{"formula": "GdY3C8", "sg": "Immm", "xc": "PBEsol", "mean distance from Gd to its 10 nearest neighbours [Å]": 2.614}